FeB-type TiSi in Pnma / r²SCAN / Ti root mean square displacement (1D RMSD) at 0 K: 0.040 Å / Si root mean square displacement (1D RMSD) at 0 K: 0.044 Å
Mn2HfTe4 in C2/m / r2SCAN+rVV10 / Mn root mean square displacement (1D RMSD) at 0 K: 0.054 Å / Hf root mean square displacement (1D RMSD) at 0 K: 0.035 Å / Te root mean square displacement (1D RMSD) at 0 K: 0.039 Å